Computed values

Crystal & System & Method & Remark & Result \\
\hline
aqueous cleavage of the Si-Si bond of SiH2-SiH2 in the ring SiH2(SiH2)4 (a cluster model of amorphous silicon) by HF & 3 further explicit waters, etchant at 1 mol/L, direct path with no adduct & PBE0-D3(BJ)/SMD//B3LYP-D4 & this method missed its lab check & reactant-complex free energy at 25 °C, referenced to the free reactants 28.8 kJ/mol; G(TS) − G(separated reactants) at 25 °C for forming Si-F, breaking Si-Si and transferring 4 H 108.0 kJ/mol; G(product complex) − G(separated reactants) at 25 °C -29.9 kJ/mol \\
SiO2 on Si(001) under 1.5% biaxial compression & Si atom (bonded to 4 O at 1.61 to 1.62 Å; bonded to the added O; 4.7 Å into the amorphous SiO2 from the interface) at interstitial O (charge -1; spin moment 1 μB; 4.1 Å into the amorphous SiO2 from the interface) in a stack & PBEsol ΔSCF on HSE06 geometries & atoms' shifts narrowly missed their lab check; one small model of the interface; includes a wider rearrangement of the stack; atoms move off their sites; a lower structure may be missing; the frozen core made Si's shifts 12% too large in test molecules; not converged with the cell's size & Si 2p binding-energy shift excluding final-state screening, vs. the same atom with no defect -0.42 eV \\